Q: What does r2SCAN + a Boltzmann size-effect model give for Zr₂Al [I4/mcm] ((001) single crystal, in-plane transport perpendicular to [100], fully diffuse surface scattering (p = 0)) (remark: not checked against measurements; its bulk resistivity comes from a calculation that missed its lab check)?
A: The ρ(295 K) of a square wire, w = h = 5 nm is 78.6 micro-ohm cm, the ρ(295 K) of a square wire, w = h = 10 nm is 64.8 micro-ohm cm and the ρ(295 K) of a square wire, w = h = 20 nm is 58.2 micro-ohm cm.

Task: estimate the PBEsol on r2SCAN geometries result for the recoil ejection of H from the surface of α-cristobalite SiO2(101) with 4.9 single silanols per nm² (H knocked outward at 0° to the surface normal, no atom higher, 1 H-O bond to the substrate, 1.63 nm² supercell at 0 K) (remark: not checked against measurements).
Answer: ΔE for removal of neutral H to infinity (all atoms frozen) 5.82 eV

Task: estimate the r2SCAN ΔSCF result for the (Vac_In + Al_Ga) complex in InGaZnO₄ [P2/m] (Ga and Zn ordered in rows, charge -3, on the In site with 6 O at 2.15 to 2.21 Å, atom: In with 6 O at 2.06 to 2.34 Å, 3.2 Å from the defect) (remark: such values missed their lab check, which had only other elements).
Answer: In 3d BE shift referenced to the same crystallographic site in the pristine host -1.22 eV, In 3d core-level shift with respect to the site-averaged pristine bulk value -1.24 eV, initial-state component of the indium 3d XPS chemical shift, referenced to the same crystallographic site in the defect-free host -1.24 eV and final-state contribution to the In 3d core-level shift relative to the same site in the perfect crystal 0.02 eV

Task: estimate the LAK on r2SCAN geometries result for an O atom (bonded to 1 In and 3 Zn; 2.62 Å from the defect) at interstitial H (charge -1; as a hydroxyl; nearest metals Zn at 2.4 Å, Zn at 2.5 Å, In at 2.6 Å, In at 2.6 Å and In at 3.1 Å) in amorphous phase of In-Ga-Zn-O with 5:1:6 cation stoichiometry (remark: such values missed their lab check; a learned potential made the glass; it may ionize in a larger cell; metals trap two of the electrons, and in HSE06 such forms are almost never as stable as charge +1; includes a lasting rearrangement of the glass).
Answer: ¹⁷O quadrupole coupling C_Q (eQV_zz/h) -1.45 MHz

Q: What does r2SCAN give for V_O near the interface of SiO₂ and Si₃N₄, with SiO₂ on top (1.4 Å from interface 2 in a-SiO₂, coordinated by 2 Si, EF at the a-Si₃N₄ VBM, chemical potential referenced to O₂ molecules) (remark: one site in one model; not checked against measurements)?
A: The ΔHf (q = +2) is 6.42 eV and the ΔHf (q = +1) is 6.38 eV.

Task: estimate the scalar-relativistic MP2 result for a pair of neutral I and Ba atoms in vacuum (collision: head-on, energy: CM frame, electronic state: lowest found) (remark: not checked against measurements).
Answer: classical turning point at 3000 eV 0.539 angstrom

Q: What does transition-state theory on rev-vdW-DF2//r2SCAN+rVV10 give for MoF6 adsorbed on a full inhibitor layer of acetic acid (bound by AcOH + OH* → C2H3O2* + H2O; 5.4 per nm²) on amorphous Al₂O₃ surface with an OH density of 7.2 nm⁻² (surface cell area 1.11 nm², p = 10 Pa) (remark: not checked against measurements; one patch of a glass that a learned potential made; the reference layer relaxed to a lower form; the slab has a lower form; with estimated vibrations)?
A: The log10 θeq of the intact molecule at 400 °C, neglecting reactions is -12.9.

Task: estimate the DD-RSH-CAM result for Cuᵢ in B-Ta₂O₅.
Answer: shortest Cu–O bond length, q = +3 1.89 angstrom, shortest Cu–O bond length, q = +2 1.92 angstrom and shortest Cu–O bond length, q = +1 1.95 angstrom

Q: What does vdW-DF2 give for SiCl₂ on an otherwise clean Cu(111) surface (molecularly adsorbed at 1.14 per nm²) (remark: the same calculation in r2SCAN+rVV10 missed its lab check; at best metastable, as a reacted form is lower in r2SCAN+rVV10)?
A: The energy of adsorption, negative when adsorption is favorable is -1.11 eV.

Task: estimate the PBEsol result for tetragonal (P42/nmc) ZrO2 with Si on 6.25% of the cation sites (clamped to the polar phase's (111) plane at 0% biaxial strain, in its own lowest orientation, one quasi-random Zr30Si2O64 cell) (remark: the same calculation in r2SCAN+rVV10 missed its lab check; functionals disagree widely).
Answer: mean static relative permittivity at constant strain 53.3, out-of-plane static permittivity at fixed strain, fourfold axis about 55° from the film normal 37.8, lowest principal clamped static permittivity ε^S 20.8, intermediate principal low-frequency dielectric constant at constant strain, ionic plus electronic 45.4 and largest principal static dielectric constant at fixed strain 93.8

Task: estimate the ωB97M-V//r2SCAN+rVV10 result for AlMe2Cl adsorbed on bare monoclinic ZrO2(001) (coverage 0.93 per nm², reacted: split into AlC2H6 (on O) and Cl (on Zr), 1 Al-Cl bond opened) (remark: not checked against measurements; counts from the monomer, though the vapour can be largely dimers; the surface is metastable, as it has a lower form; other products may be lower).
Answer: adsorption energy with surface reaction, referenced to the gas-phase molecule (exothermic negative) -4.15 eV

Q: What does PBEsol + non-self-consistent spin-orbit coupling on rescaled r2SCAN geometries give for an unsupported (111) film with a thickness of 1.78 nm, made of Ir [Fm3̄m] (8 atomic layers thick, top surface covered by an ordered oxygen overlayer at 7.8 atoms nm⁻², T = 300 K, current ∥ [12̄1]) (remark: not checked against measurements)?
A: The G_ball/W (ΔEF = -0.2 eV) is 32.0 G₀/nm, the G_ball/W (ΔEF = -0.1 eV) is 31.3 G₀/nm, the G_ball/W (ΔEF = +0.1 eV) is 30.5 G₀/nm and the G_ball/W (ΔEF = +0.2 eV) is 30.7 G₀/nm.

Task: estimate the r2SCAN result for the (437̄3)-twin boundary in WC-prototype TaN (remark: not checked against measurements).
Answer: interfacial work of separation 4.23 J/m²

Task: estimate the r2SCAN-D4//PBE0-D3(BJ) result for the gas-phase reaction SeI2 + H2O → SeI(OH) + HI (remark: not checked against measurements).
Answer: reaction enthalpy at 298 K 93.1 kJ/mol

Task: estimate the r2SCAN+rVV10//rev-vdW-DF2 result for the reaction Al(CH3CH(CH2)CH3)2(Cp)* → Al(CH3CH(CH2)CH3)2* + (Cp)* on Al-terminated γ-TiAl(110) (remark: this method puts whole depositions too far uphill; the slab's lower magnetic state isn't used).
Answer: reaction energy with each species adsorbed separately -0.73 eV

Task: estimate the HSE06 on r2SCAN geometries result for an O atom (bonded to 4 In at 2.08 to 2.28 Å) in amorphous In-Zn oxide (In:Zn = 1:1) (defect-free, quenched sample 3) (remark: such values missed their lab check; a learned potential made the glass).
Answer: ¹⁷O quadrupole coupling C_Q (eQV_zz/h) 2.49 MHz